DFT results

Q: What does r2SCAN meta-GGA give for F at the Σ11 (332)[1$\bar{1}$0] symmetric tilt grain boundary of fcc Cu (solute on the Cu site 0.7 Å away from the interface plane, boundary area of 1.20 nm² per solute atom) (remark: this method missed its lab check)?
A: The E$_{seg}$ relative to a substitutional site in bulk Cu (negative if bound) is -0.77 eV.

Q: What does RPBE give for Ca at the coincidence interface of Cu(111) with bcc Ta(110) (one solute atom per 0.78 nm², matched at 14:10 surface cells, rotated by 10.2°, Ta strained by 3.1% and -2.7%) (remark: not checked against measurements; an idealized interface, with no sites tried inside the Ta)?
A: The segregation energy at the most stable site, relative to a substitutional site in bulk Cu (negative = favorable segregation) is -0.59 eV.

Task: estimate the r2SCAN meta-GGA result for As at the coincidence interface of Cu(111) with Ru(0001) (one solute atom per 0.72 nm², matched at 13:12 surface cells, rotated by 16.1°, Ru strained by -2.7% and -2.7%) (remark: not checked against measurements; an idealized interface, with no sites tried inside the Ru).
Answer: segregation energy at the most stable site, relative to a substitutional site in bulk Cu (negative = favorable segregation) -0.42 eV

Q: What does DFT (PBEsol) give for F at the Cu(111)/TaN(0001) coincidence interface with N-terminated WC-type TaN (one solute atom per 0.66 nm², with TaN strained -0.6% and -0.6% to fit a 4:3 surface-cell match at 30° rotation) (remark: not checked against measurements; an idealized interface, with no sites tried inside the TaN)?
A: The segregation energy at the most stable site, relative to a substitutional site in bulk Cu (negative = favorable segregation) is -0.63 eV.

Q: What does r2SCAN+rVV10 give for Ge-doped Cu(111)/bilayer graphene coincidence interface (solute at the most open Cu position (substitutional), 0.66 nm² per solute, 12:13 matched surface cells, 16.1° in-plane twist, -1.5% and -1.5% strain on graphene) (remark: not checked against measurements; an idealized interface, with no sites tried inside the graphene)?
A: The E$_{seg}$ relative to a substitutional site in bulk Cu (negative if bound) is -0.74 eV.

Q: What does RPBE give for Ag at the Cu/α-Al$_2$O$_3$ coincidence phase boundary, (111) plane of Cu against the O-terminated (0001) plane of α-Al$_2$O$_3$ (one solute atom per 0.72 nm², with Al$_2$O$_3$ strained -4.2% and -4.2% to fit a 13:4 surface-cell match at 13.9° rotation) (remark: not checked against measurements; an idealized interface, with no sites tried inside the Al2O3; the host has moments that may be an artifact)?
A: The segregation energy at the most stable site, relative to a substitutional site in bulk Cu (negative = favorable segregation) is -0.15 eV.

Task: estimate the r2SCAN meta-GGA result for Br at the Cu/TiN coincidence phase boundary with (111) planes facing each other and N-terminated TiN (substituting on the most compressed Cu site, one solute atom per 0.66 nm², matched at 4:3 surface cells, rotated by 30°, TiN strained by -2.4% and -2.4%) (remark: not checked against measurements; an idealized interface, with no sites tried inside the TiN).
Answer: E$_{seg}$ relative to a substitutional site in bulk Cu (negative if bound) -0.09 eV

Task: estimate the r2SCAN meta-GGA result for Hf at the coincidence interface of Cu(111) with O-terminated α-quartz SiO2(0001) (substituting on the most open Cu site, one solute atom per 0.66 nm², matched at 4:1 surface cells, rotated by 0°, SiO2 strained by 2.8% and 2.8%) (remark: not checked against measurements; an idealized interface, with no sites tried inside the SiO2; may depend strongly on the coverage; the solute relaxes over 1 Å off that site).
Answer: E$_{seg}$ relative to a substitutional site in bulk Cu (negative if bound) -4.29 eV